Simulation summary

Calculations on In₆Al₂Sb₃As₅ (R3m, rhombohedral) with PBEsol yield a formation energy of -0.15 eV per atom. Calculations on Ca4SnGeSe6 (C2/m) with SevenNet-l3i5 (machine-learned potential) yield a formation energy of -1.41 eV per atom. Calculations on C₄Se₆ (P2₁/c, monoclinic) with PBEsol+D3(BJ) (remark: doubtful: it includes the strain energy of another functional's geometry) yield a formation energy of 0.67 eV per atom. With LDA, we obtain for CeAu₂P₂ (I4/mmm, tetragonal) (remark: doubtful: it includes the strain energy of another functional's geometry) a formation energy of -0.54 eV per atom. Calculations on K₂PdCd₂Cl₈ (C2/m, monoclinic) with r2SCAN yield a formation energy of -1.47 eV per atom. With TPSS, we obtain for Nb₄Te₇Se (Cm, monoclinic) (remark: doubtful: it includes the strain energy of another functional's geometry) a formation energy of -0.49 eV per atom. With r2SCAN, we obtain for Zr₂PdPtGe₂ (Pmc2₁, orthorhombic) (remark: doubtful: it includes the strain energy of another functional's geometry) a formation energy of -1.02 eV per atom. With rev-vdW-DF2, we obtain for NbPd (P4/nmm, tetragonal) a formation energy of -0.27 eV per atom.